DFT results

crystal  space group  case  method  result
RuNbO4  P-421m  (100) surface, 7.2 Å film  DFT-r2SCAN  surface energy σ 1.54 J/m²
TaRhCoZn  #119  -  DFT-PBEsol  volume 13.4 Å3/atom
Ba3SrNb2O9  #164  Cr substitutional on Nb, 1/4 substitution  DFT-HSE06  substitution energy 5.54 eV
scandium tantalate  #10  2D slab, layer count 3  rVV10  electron affinity 4.76 eV
K3Ba6BiSb2O3  #12  -  SevenNet-l3i5 (machine-learned potential)  transverse sound velocity vt of the polycrystalline aggregate 1.802 km/s; θD from the mean sound velocity 189.1 K
Cu2HfSSe2  #12  (001) surface plane, film thickness 19.9 Å  DFT-HSE06  electron affinity 3.57 eV
MgSc4In3  #51  Ta substitutional on Sc (site 2 of 2), 1/16 substitution  r2SCAN+SOC  substitution energy 1.83 eV
Sr2Cu2ZnO2Se2  I4/mmm  (100) surface, 6.0 Å film  DFT-r2SCAN  surface energy σ 0.87 J/m²